Relaxed structures from a DFT study of a Si vacancy near the interface of HfO2/SiO2 on Si(110)

They can include metastable forms and reference structures, such as a clean host or a free molecule. Learned potentials proposed many of the starting structures, and made any amorphous part.

A periodic cell (H4Hf34O130Si121, charge -2), relaxed in HSE06:
289
Lattice="10.8885 0 0 0 11.549 0 -0.6497 0.8591 35.8661" pbc="T T T"
Si 2.398 5.861 0.227
Si 8.025 6.005 0.335
Si 6.721 7.984 0.316
Si 2.543 9.866 0.288
Si 6.769 3.966 0.402
Si 1.166 7.913 0.364
Si 7.916 10.049 0.387
Si 2.599 2.144 0.518
Si 1.239 0.234 0.599
Si 6.508 0.389 0.564
Si 8.118 2.054 0.57
Si 1.113 3.944 0.589
Si 3.93 5.968 2.124
Si 5.305 7.916 2.227
Si 5.355 4.07 2.316
Si 9.337 5.982 2.321
Si 10.715 7.926 2.329
Si 3.889 9.805 2.258
Si 9.322 9.87 2.324
Si 5.186 0.211 2.438
Si 3.935 2.182 2.427
Si 10.78 0.174 2.496
Si 9.44 2.1 2.476
Si 10.699 4.06 2.495
Si 2.6 5.987 4.158
Si 7.992 6.005 4.247
Si 1.194 7.892 4.249
Si 6.612 7.902 4.205
Si 2.589 9.782 4.249
Si 6.611 0.208 4.308
Si 7.983 2.123 4.314
Si 2.549 2.162 4.322
Si 6.652 4.072 4.276
Si 7.978 9.827 4.268
Si 1.264 0.18 4.354
Si 1.215 4.088 4.352
Si 3.923 5.975 6.141
Si 5.233 0.229 6.221
Si 10.723 0.204 6.2
Si 9.36 2.136 6.236
Si 5.294 4.061 6.2
Si 10.713 4.086 6.246
Si 9.348 5.987 6.161
Si 5.336 7.855 6.18
Si 10.743 7.89 6.19
Si 3.97 9.796 6.184
Si 9.367 9.812 6.185
Si 3.855 2.188 6.271
Si 1.212 0.236 8.085
Si 6.709 4.027 8.095
Si 2.538 5.963 8.084
Si 6.739 7.763 8.093
Si 1.25 7.936 8.097
Si 7.976 9.764 8.101
Si 2.585 9.862 8.089
Si 6.641 11.735 8.093
Si 8.042 2.08 8.202
Si 2.393 2.286 8.178
Si 8.227 5.849 8.214
Si 0.909 4.25 8.331
Si 10.621 11.714 9.87
Si 3.847 2.185 10.031
Si 9.585 2.278 9.998
Si 5.324 4.033 10.007
Si 10.055 5.437 9.976
Si 3.912 5.93 10.037
Si -0.125 7.747 9.989
Si 5.29 7.853 9.952
Si 9.391 9.715 9.98
Si 3.947 9.818 10.031
Si 5.241 11.776 9.98
Si 8.326 5.835 11.634
Si 6.844 7.744 11.699
Si 1.122 11.78 11.701
Si 2.207 2.326 11.761
Si 6.911 3.975 11.782
Si 6.667 11.764 11.844
Si 8.164 2.002 11.884
Si 0.78 4.257 11.935
Si 1.288 7.9 11.858
Si 8.02 9.78 11.898
Si 2.533 9.883 11.949
Si 2.532 5.94 11.994
Si 5.09 0.488 13.543
Si 3.736 2.42 13.5
Si 5.392 4.095 13.482
Si 5.477 7.974 13.585
Si -0.14 11.714 13.644
Si -0.077 7.77 13.73
Si 4.156 9.913 13.672
Si 4.108 6.014 13.756
Si 9.296 5.964 13.756
Si 9.492 9.682 13.78
Si 9.23 1.916 14.04
Si 10.49 3.996 14.106
O 1.218 11.821 14.645
H 5.736 0.803 14.832
H 8.252 6.244 14.786
O 6.392 8.33 14.917
O 3.261 2.821 15.076
O 5.636 3.919 15.163
O 0.807 7.804 15.168
O 3.567 5.512 15.28
O 8.778 9.371 15.262
O 3.919 9.644 15.313
O 8.262 1.49 15.371
O 0.265 4.192 15.664
Si 4.115 4.041 15.784
Si 7.291 9.25 15.868
O 6.841 10.805 16.064
Si 1.259 11.51 16.202
O 0.426 10.144 16.426
Si 0.925 8.611 16.536
Si 7.617 0.599 16.561
Si 3.466 9.877 16.813
O 2.722 11.317 16.853
O 0.54 1.126 17.006
O 2.43 8.661 17.137
Si -0.13 4.473 17.173
O 7.19 8.527 17.315
O 4.045 3.917 17.394
O 9.408 5.365 17.354
O 6.543 1.423 17.497
O 8.766 11.655 17.62
O -0.012 7.997 17.683
O 10.416 3.148 18.04
O 1.05 5.221 18.01
O 4.518 9.901 18.058
Si 0.484 1.914 18.374
O 7.056 5.888 18.631
Si 8.647 5.754 18.692
O 1.936 2.309 19
Si 6.524 1.806 19.068
O 8.98 7.334 19.136
Hf 6.857 7.948 19.113
Si 10.488 7.993 19.218
O 7.308 3.17 19.332
Hf 3.647 3.71 19.286
Hf 9.124 11.138 19.45
O -0.096 1.003 19.625
Si 1.236 5.527 19.601
O 4.774 7.91 19.646
Si 4.218 9.484 19.606
O 5.014 2.061 19.722
O 2.824 5.568 19.835
O 7.269 0.622 19.946
O 7.716 9.625 19.86
O 0.563 6.961 20
O 10.373 9.43 19.957
O 8.989 5 20.087
O 2.731 9.792 20.108
O 0.57 4.358 20.494
O 5.012 4.779 20.471
Hf 6.986 4.56 20.701
O 5.223 10.143 20.688
Hf 1.609 1.474 21.046
O 6.679 6.72 21
O 3.003 2.95 21.108
Hf 4.475 6.636 21.371
Hf 6.907 10.762 21.549
O 9.032 11.289 21.509
O 3.169 12.031 21.766
Hf 4.59 2.099 21.934
Hf 10.082 4.675 21.918
O 3.082 7.964 22.008
O 0.72 11.203 21.975
O 6.382 3.067 22.05
O 9.526 7.452 22.096
Hf 2.479 9.998 22.108
Hf 9.976 9.435 22.206
O 8.058 5.031 22.514
O 7.774 9.218 22.576
O 5.655 12.004 22.606
O 9.441 2.889 22.694
O 1.008 2.155 22.811
O 3.392 5.581 22.778
Hf 7.709 7.129 22.788
O 0.938 8.785 22.919
O 0.506 5.563 22.987
O 5.588 7.4 23.09
Hf 10.132 0.877 23.213
Hf 1.777 6.986 23.429
O 3.75 2.885 23.7
Hf 7.568 2.907 23.735
O 3.774 10.021 23.738
O 8.231 0.984 23.876
O 9.783 10.494 23.874
O 5.961 4.682 24.446
Hf 3.997 4.828 24.505
Hf 4.861 8.49 24.601
O 6.264 10.125 24.626
Hf 4.957 11.678 24.551
Hf 1.901 2.289 24.717
O 8.313 6.717 24.741
O 6.046 1.866 24.793
O 3.314 7.117 24.824
O 0.19 1.145 24.994
O 3.119 0.774 25.245
O 2.078 4.269 25.252
O 0.676 6.8 25.357
Hf 8.264 10.538 25.387
O 7.933 3.52 25.638
Hf 7.13 5.447 26
O 5.848 7.087 25.99
O 9.664 9.192 25.973
Hf 9.782 7.319 26.104
O 8.894 12.012 26.459
O 3.882 5.409 26.64
O 4.483 9.226 26.582
O 5.23 11.806 26.622
Hf 6.425 2.348 26.733
Hf 1.747 5.67 26.786
O 1.591 2.05 26.876
Hf -0.104 12.073 27.038
O 7.345 9.867 27.064
O 4.395 2.563 27.206
O 8.572 6.128 27.315
Hf 3.238 0.801 27.402
O 6.216 4.275 27.402
Hf 4.439 7.336 27.447
O 1.721 10.833 27.369
O 0.138 4.683 27.568
O 2.424 7.535 27.601
Hf 5.693 10.206 27.898
O -0.156 7.433 27.976
Hf 1.1 9.038 28.273
Hf 4.391 4.187 28.429
O 6.828 1.63 28.497
O -0.438 1.77 28.462
O 2.451 4.549 28.461
O -0.504 10.464 28.489
Hf 1.025 3.051 28.701
O 5.327 8.502 28.921
Hf 9.756 5.683 28.979
O 4.887 6.067 29.02
O 4.273 11.437 29.003
O 2.614 1.828 29.259
O 8.246 4.622 29.72
O 8.04 11.298 29.665
Si 9.51 10.658 29.852
Si 7.303 1.159 29.955
O 0.183 4.352 30.129
O 1.722 8.947 30.075
O 4.654 3.296 30.332
O 9.228 9.196 30.374
Hf 4.086 1.138 30.59
O 8.32 2.198 30.626
O 9.702 6.759 30.632
Hf 5.345 7.228 30.632
O 6.013 0.908 30.883
O -0.485 11.517 30.875
O 7.205 7.589 31.026
Si 8.159 3.748 31.067
Si 8.769 7.921 31.227
O 3.971 8.394 31.363
Si 2.379 8.486 31.502
O 0.409 2.33 31.636
Si 0.042 3.913 31.707
Si 5.175 4.048 31.734
O 4.828 5.598 31.693
O 6.775 3.907 31.866
O 1.779 7.048 31.93
Si -0.236 0.916 32.147
O 9.376 4.096 32.097
O 3.291 11.78 32.127
O 1.094 4.672 32.658
O 1.99 9.529 32.652
O 4.426 3.124 32.849
O 8.972 8.322 32.774
O 9.28 1.127 32.96
O 0.865 11.8 33.095
Si 1.269 6.204 33.207
Si 2.277 11.035 33.154
O -0.213 6.612 33.656
Si 9.568 7.676 34.115
Si 4.371 3.076 34.492
O 2.245 6.426 34.491
Si 8.978 1.162 34.55
O 2.729 10.937 34.709
O 8.406 6.897 34.909
O 8.194 11.343 34.938
O 5.056 1.706 35.025
O 8.167 2.503 34.968
O 2.83 3.086 34.969
O 5.144 4.422 34.973
O -0.614 8.822 35.003
H 5.188 8.814 34.975
O -0.475 1.257 35.237
H -0.462 4.635 35.298

A periodic cell (H4Hf34O130Si121, charge -3, net moment 1 μB), relaxed in HSE06:
289
Lattice="10.8885 0 0 0 11.549 0 -0.6497 0.8591 35.8661" pbc="T T T"
Si 2.389 5.872 0.223
Si 8.019 6.02 0.339
Si 6.714 7.997 0.319
Si 2.535 9.882 0.28
Si 6.761 3.983 0.412
Si 1.159 7.928 0.364
Si 7.905 10.065 0.393
Si 2.59 2.157 0.525
Si 1.229 0.247 0.601
Si 6.496 0.406 0.565
Si 8.108 2.069 0.578
Si 1.104 3.956 0.592
Si 3.922 5.977 2.124
Si 5.297 7.925 2.228
Si 5.349 4.08 2.325
Si 9.334 5.992 2.324
Si 10.712 7.936 2.333
Si 3.88 9.814 2.253
Si 9.316 9.879 2.328
Si 5.179 0.219 2.441
Si 3.929 2.191 2.433
Si 10.775 0.182 2.499
Si 9.435 2.109 2.48
Si 10.694 4.069 2.5
Si 2.597 5.992 4.16
Si 7.99 6.011 4.25
Si 6.608 7.907 4.204
Si 2.586 9.787 4.247
Si 6.607 0.212 4.309
Si 7.979 2.127 4.316
Si 2.546 2.167 4.327
Si 6.649 4.078 4.281
Si 1.191 7.897 4.252
Si 7.975 9.831 4.271
Si 1.261 0.184 4.356
Si 1.212 4.093 4.355
Si 3.923 5.977 6.141
Si 5.232 0.229 6.224
Si 10.723 0.204 6.2
Si 9.36 2.136 6.235
Si 5.294 4.062 6.206
Si 10.712 4.087 6.248
Si 9.346 5.987 6.165
Si 5.337 7.856 6.178
Si 10.743 7.889 6.193
Si 3.968 9.796 6.18
Si 9.367 9.812 6.186
Si 3.854 2.189 6.275
Si 1.214 0.231 8.084
Si 6.712 4.024 8.098
Si 2.544 5.96 8.085
Si 6.745 7.756 8.086
Si 1.251 7.929 8.1
Si 7.98 9.758 8.104
Si 2.587 9.856 8.087
Si 6.643 11.729 8.095
Si 8.042 2.075 8.198
Si 2.397 2.281 8.184
Si 8.234 5.844 8.221
Si 0.914 4.247 8.331
Si 5.3 7.842 9.944
Si 10.627 11.707 9.868
Si 3.854 2.176 10.035
Si 9.582 2.269 9.993
Si 5.333 4.023 10.013
Si 10.078 5.4 9.994
Si 3.923 5.921 10.037
Si -0.122 7.726 9.992
Si 9.399 9.703 9.982
Si 3.956 9.807 10.023
Si 5.248 11.767 9.985
Si 8.336 5.81 11.634
Si 6.861 7.724 11.684
Si 1.137 11.765 11.693
Si 2.221 2.312 11.768
Si 6.914 3.958 11.794
Si 8.174 1.989 11.881
Si 0.801 4.25 11.944
Si 1.298 7.883 11.853
Si 8.028 9.765 11.899
Si 2.543 9.865 11.936
Si 6.674 11.75 11.851
Si 2.551 5.93 11.998
Si 3.745 2.404 13.515
Si 5.4 4.076 13.502
Si 5.093 0.464 13.553
Si 5.497 7.952 13.569
Si -0.114 11.69 13.637
Si -0.067 7.75 13.725
Si 4.168 9.884 13.652
Si 9.306 5.945 13.755
Si 4.122 5.996 13.767
Si 9.508 9.661 13.777
Si 9.265 1.896 14.023
Si 10.511 3.984 14.116
O 1.242 11.795 14.631
H 5.737 0.756 14.847
H 8.264 6.227 14.784
O 6.426 8.325 14.877
O 3.264 2.812 15.08
O 5.634 3.902 15.178
O 0.808 7.782 15.159
O 8.302 1.45 15.33
O 3.575 5.497 15.282
O 8.809 9.33 15.256
O 3.929 9.572 15.278
O 0.285 4.178 15.663
Si 4.113 4.025 15.817
Si 7.319 9.216 15.867
O 6.887 10.777 16.047
Si 1.299 11.484 16.192
O 0.453 10.124 16.41
Si 7.683 0.565 16.545
Si 0.931 8.584 16.534
Si 3.49 9.819 16.784
O 2.771 11.271 16.806
O 0.619 1.115 16.999
O 2.443 8.617 17.111
Si -0.096 4.443 17.186
O 7.198 8.466 17.286
O 6.631 1.424 17.45
O 4.033 3.898 17.414
O 9.433 5.319 17.363
O 8.845 11.614 17.574
O -0.003 7.976 17.679
O 10.46 3.106 18.032
O 1.082 5.194 18.012
O 4.546 9.829 18.014
Si 0.535 1.88 18.384
O 7.079 5.854 18.605
Si 8.664 5.71 18.7
Si 6.559 1.772 19.035
O 1.974 2.283 19.027
O 9.007 7.288 19.133
Hf 6.87 7.899 19.106
Si 10.512 7.949 19.223
Hf 3.733 3.601 19.344
O 7.36 3.122 19.352
Hf 9.164 11.1 19.426
O -0.053 0.955 19.61
O 5.047 2.008 19.604
Si 1.284 5.481 19.61
O 4.773 7.834 19.597
Si 4.229 9.411 19.565
O 7.778 9.572 19.781
O 7.312 0.563 19.872
O 2.862 5.516 19.867
O 0.598 6.92 19.988
O 10.414 9.388 19.959
O 9.001 4.966 20.099
O 2.748 9.744 20.058
O 0.592 4.324 20.5
O 5.053 4.76 20.464
O 5.266 10.047 20.62
Hf 6.999 4.492 20.727
O 6.701 6.683 20.985
Hf 1.663 1.448 21.06
O 3.082 2.879 21.168
Hf 4.463 6.592 21.348
Hf 6.931 10.71 21.479
O 9.05 11.257 21.483
O 3.19 11.948 21.72
Hf 10.103 4.661 21.92
O 3.074 7.944 21.969
O 0.728 11.182 21.977
O 6.377 3.04 22.087
O 9.546 7.404 22.089
Hf 2.484 9.969 22.069
Hf 4.576 2.026 22.237
Hf 9.978 9.406 22.193
O 8.074 4.992 22.538
O 7.798 9.172 22.521
O 5.791 11.908 22.562
O 9.474 2.856 22.671
O 1.048 2.118 22.838
O 3.376 5.6 22.781
Hf 7.713 7.103 22.767
O 0.937 8.77 22.903
O 0.518 5.541 23.004
O 5.592 7.396 23.069
Hf 10.172 0.853 23.218
Hf 1.781 6.987 23.42
Hf 7.604 2.879 23.726
O 3.764 9.997 23.718
O 3.656 3.039 23.823
O 8.282 0.98 23.932
O 9.776 10.468 23.863
O 5.918 4.752 24.467
Hf 4.899 11.674 24.488
Hf 3.96 4.923 24.558
Hf 4.908 8.508 24.58
O 6.293 10.092 24.604
O 6.007 1.895 24.712
O 8.302 6.739 24.741
Hf 1.883 2.35 24.755
O 3.311 7.143 24.82
O 0.173 1.151 25.017
O 3.08 0.81 25.279
O 2.013 4.346 25.322
O 0.653 6.843 25.363
Hf 8.255 10.571 25.37
O 7.892 3.529 25.631
Hf 7.11 5.463 25.989
O 5.837 7.115 26.005
O 9.664 9.232 26.001
Hf 9.758 7.358 26.096
O 8.872 12.027 26.488
O 4.476 9.269 26.568
O 5.225 11.871 26.604
Hf 6.347 2.365 26.685
O 3.837 5.473 26.689
Hf 1.692 5.727 26.825
O 1.555 2.084 26.903
Hf -0.135 12.097 27.05
O 7.338 9.894 27.061
O 4.337 2.61 27.206
O 8.55 6.166 27.322
Hf 3.212 0.83 27.387
O 6.17 4.303 27.381
Hf 4.425 7.389 27.447
O 1.695 10.859 27.386
O 0.094 4.698 27.591
O 2.415 7.605 27.613
Hf 5.682 10.252 27.863
O -0.146 7.428 27.972
Hf 1.079 9.07 28.272
Hf 4.358 4.237 28.424
O 6.807 1.716 28.472
O -0.459 1.783 28.495
O 2.414 4.592 28.499
O 10.358 10.476 28.506
Hf 0.998 3.075 28.707
O 5.315 8.556 28.928
Hf 9.726 5.717 28.972
O 4.876 6.112 29.027
O 4.259 11.473 28.993
O 2.585 1.857 29.28
O 8.022 11.369 29.634
O 8.205 4.685 29.746
Si 9.469 10.696 29.848
Si 7.28 1.227 29.922
O 0.143 4.379 30.144
O 1.683 8.978 30.088
O 4.627 3.335 30.337
O 9.132 9.252 30.39
Hf 4.064 1.166 30.571
O 8.295 2.25 30.627
O 9.689 6.815 30.626
Hf 5.321 7.271 30.626
O 5.997 0.964 30.859
O -0.517 11.531 30.89
Si 8.128 3.795 31.079
O 7.176 7.597 31.07
Si 8.738 7.953 31.231
O 3.942 8.428 31.374
Si 2.351 8.515 31.503
O 0.376 2.357 31.654
Si 0.008 3.94 31.713
Si 5.147 4.088 31.73
O 4.798 5.638 31.699
O 6.745 3.944 31.887
O 1.759 7.074 31.939
Si -0.259 0.938 32.147
O 9.346 4.131 32.118
O 3.276 11.803 32.125
O 1.068 4.691 32.668
O 1.961 9.551 32.664
O 8.967 8.349 32.782
O 4.404 3.166 32.859
O 9.258 1.146 32.969
Si 2.259 11.062 33.145
O 0.845 11.828 33.102
Si 1.256 6.222 33.207
O -0.218 6.634 33.681
Si 9.556 7.699 34.117
Si 4.36 3.101 34.492
O 2.237 6.435 34.494
Si 8.965 1.18 34.554
O 2.716 10.963 34.706
O 8.396 6.915 34.913
O 8.186 11.36 34.949
O 5.048 1.731 35.029
O 8.153 2.519 34.977
O 2.821 3.102 34.982
O 5.13 4.443 34.992
O -0.632 8.843 35.019
H 5.182 8.826 34.978
O -0.491 1.279 35.248
H -0.473 4.642 35.306
